[r²SCAN] beta-V2N, isolated Be impurity: E_sol(Be) = 1.31 eV, beryllium solution energy E_sol at saturation = 1.84 eV, volume change per Be solute atom = -3.0 Å³
[r²SCAN] FeGe (C2/m), isolated Be impurity: E_sol(Be) = 0.13 eV, beryllium solution energy E_sol at saturation = 0.43 eV, volume change per Be solute atom = -7.3 Å³